First-principles data

LiTlS2 (I-42d)
functional: an optimally tuned hybrid (PBE-based)
tuned share of exact exchange at short range: 26.9 %
spread of the Wannier function that it's tuned on: 2.01 Å²